Computed values

When the (010) surface of CaMg5Sn6 (space group C2/m) (14.3 Å film) is calculated with r²SCAN, the surface energy γ is 0.52 J m⁻². When the SrMg$_2$PtIn(100) surface (space group #107) (13.1 Å film) is calculated with WC (remark: doubtful: it includes the strain energy of another functional's geometry), the surface energy γ is 0.84 J m⁻². When the Pd$_6$CuAl$_2$(100) surface (space group #69) (4.0 Å film) is calculated with GGA-PBEsol, the surface energy γ is 1.80 J m⁻². When the MnFe$_5$Ni$_4$(110) surface (space group #99) (6.9 Å film) is calculated with SevenNet-l3i5 (machine-learned potential), the surface energy γ is 1.91 J m⁻².